First-principles data

- CaCu2In (space group P4/mmm): HSE06 hybrid DFT bulk elastic modulus 52 GPa
- ScAg5 (space group P4/mmm): DFT (PBEsol) bulk elastic modulus 108 GPa
- Cr2IrAu5 (space group I4/mmm): DFT (PBEsol) bulk elastic modulus 187 GPa
- Nb3Sb (space group Pm-3n): PET-OMAD-S (machine-learned potential) bulk elastic modulus 166 GPa
- MgBiSbF8 (space group Cm): rVV10 bulk elastic modulus 65 GPa
- Na3Ag2AuF6 (space group C2/m): AM05 bulk elastic modulus 39 GPa
- Ba2ZrTiN4 (space group P4mm): DFT (PBEsol) bulk elastic modulus 110 GPa
- Mn2PdGe (space group P4/mmm): DFT (PBEsol) bulk elastic modulus 139 GPa
- TaTiN2 (space group Pmma): MACE-MPA-0 (machine-learned potential) bulk elastic modulus 319 GPa
- ScRuNiAl (space group F-43m): HSE06 hybrid DFT bulk elastic modulus 165 GPa
- LuScO2 (space group R-3m): SevenNet-l3i5 (machine-learned potential) bulk elastic modulus 98 GPa
- ordered Sc0.8In0.2N (space group I4/m): PET-OMat-S (machine-learned potential) bulk elastic modulus 183 GPa
- ZrOsIrAl (space group F-43m): DFT (PBEsol) bulk elastic modulus 236 GPa
- BaCaGeBi (space group Pmmm): PET-OMAD-S (machine-learned potential) bulk elastic modulus 36 GPa
- YGaO2S (space group P4mm): SevenNet-0 (machine-learned potential) bulk elastic modulus 89 GPa
- Ag4Sn2Se3STe2 (space group P1): DFT (PBEsol) bulk elastic modulus 50 GPa